First-principles data

Crystal; Space group; Case; Functional; Result; observed
AlBP2; P-3m1; P = 1.5 GPa; DFT-LDA; density of states within about 0.2 eV of the Fermi level 0.292 states/eV per atom; -
CsTlBr3; Pm-3m; +3% uniaxial strain along [110]; PET-OMAD-S (machine-learned potential); volume 37.7 Å³/atom; -
As2SeTe2; R-3m; -; PBE+D3; theoretical band gap 0.25 eV; As2SeTe2 (amorphous): optical gap 0.89 eV (optical absorption edge)
VOCl; Pmmn; -1.6% biaxial strain in the (001) plane; r²SCAN+D3(BJ); net magnetic moment 0.67 μB/atom; -